[AM05] cubic Be₄IrAl (space group #216): calculated band gap = 0.81 eV
[HSE12] Ni2In-type CaH₂, input structure: Cmcm, No. 63: calculated band gap = 1.82 eV
[HSE] 4H-ZnS, +2.4% [112̄0] uniaxial strain: calculated band gap = 3.34 eV; vs measured: unstrained ZnS (4H, P63mc): band gap = 3.85 eV
[SCAN] tetragonal CaPdZnGa₂ (space group #119): calculated band gap = 0.00 eV